Ni-site Mn in LaSc2Ni [P4/mmm] (1 in 8) was studied in HSE06, where its density of states within about 0.4 eV of the Fermi energy equals 0.852 states/eV per atom. Within MS-B86bl, a neutral W-site vacancy in TiW2NbSe8 [P-6m2] (36-atom cell) is found to have a density of states within about 0.4 eV of the Fermi energy of 0.524 states/eV per atom. Si-site Au (site 3 of 3) in Mg9Si5 [P63/m] (1 in 10) was studied in r2SCAN+rVV10, where its density of states within about 0.4 eV of the Fermi energy equals 0.224 states/eV per atom. Nb-site W in SrNbIr [P4/nmm] (1 in 8) was studied in OFR2, where its density of states within about 0.4 eV of the Fermi energy equals 0.783 states/eV per atom. NbPtS3Te [Pm] was studied in BEEF-vdW, where its density of states within about 0.4 eV of the Fermi energy equals 0.445 states/eV per atom. A neutral Cu self-interstitial in AuCu5Sn4 [P1] (30-atom cell) was studied in optPBE-vdW, where its density of states within about 0.4 eV of the Fermi energy equals 0.323 states/eV per atom. A neutral Zn-site vacancy (next to 1 Pt and 2 Zn) in La3Pt2Zn4 [C2/m] (27-atom cell) was studied in N12, where its density of states within about 0.4 eV of the Fermi energy equals 0.837 states/eV per atom. Within WC, In-site Cd (next to 2 Ga and 10 In) in In6Ga [C2/m] (1 in 24) is found to have a density of states within about 0.4 eV of the Fermi energy of 0.403 states/eV per atom.